Computed values

When In3AlNAs3 (R3m) is calculated with r²SCAN, the density of states within about 0.2 eV of the Fermi energy is 0.079 states/eV per atom.